| formula | system | theory | remark | infrared intensity (per cell, field normal to the surface) [km/mol] |
|---|---|---|---|---|
| Si(100)-(2×1), with one NH2 and one H on each dimer, and every NH2 on the same side of the row | band of the bend of NH bonded to Mo and Si (the lower in wavenumber of 2 such; one mode per cell) at the reacting site after the step N-H* + MoO2Cl2 → N-MoO2Cl* + HCl, 1.2 nm² cell | rev-vdW-DF2 | not checked against measurements; the product may have lower forms | 3.5 |
| α-cristobalite SiO2(101) with 4.9 single silanols per nm² | band of the Si-O stretch of OH bonded to Si (mixed with the motion of the slab's own bonds; one mode per cell) at the reacting site after the step O-H* + SiMe3Cl → O-SiMe2Cl* + CH4, 1.6 nm² cell | rev-vdW-DF2 | not checked against measurements; the product may have lower forms | 8.2 |
| β-Si3N4(0001) with 6.0 NH2 and 6.0 NH per nm² | band of the antisymmetric C-H stretch of CH3 bonded to N (the lower in wavenumber of 2 such; 2 modes per cell) at the reacting site after the step N-H* + Hf(NEtMe)4 → N-Hf(NEtMe)3* + HNEtMe, 1.5 nm² cell | r2SCAN+rVV10 | not checked against measurements; the product may have lower forms | 36 |